Calculations on a neutral N atom on As's site in clean AlAs(110) (1.36 nm² cell) with ωB97M-V//r2SCAN+rVV10 (remark: r2SCAN+rVV10 missed its lab check) yield a segregation energy from the sixth atomic layer to the top atomic layer (negative if favourable) of -0.47 eV, a segregation energy from the sixth atomic layer to the second atomic layer (negative if favourable) of -0.37 eV, a segregation energy from the sixth atomic layer to the third atomic layer (negative if favourable) of 0.11 eV and a segregation energy from the sixth atomic layer to the fourth atomic layer (negative if favourable) of -0.04 eV.